Simulation summary

## V2NiPd6 intermetallic (Fmmm, #69)
r²SCAN results
calculated band gap: 0.00 eV